DFT results

r²SCAN predicts that a Zn atom (bonded to 4 O; 3.97 Å from the defect) at an O vacancy holding two H (charge 0; as two H on metals; the missing O was bonded to 1 In, 1 Ga and 1 Zn; nearest metals Ga at 1.9 Å, Zn at 2.3 Å, In at 2.5 Å, Ga at 2.8 Å and Ga at 3.1 Å) in amorphous InGaZnO4 (remark: not checked against measurements; a learned potential made the glass; includes a lasting rearrangement of the glass; with the core hole its sign may differ) has an initial-state Zn 1s binding-energy shift (relative to its element's mean in the defect-free film) of -0.21 eV and an initial-state Zn 1s binding-energy shift (relative to the same atom without the defect) of -0.06 eV.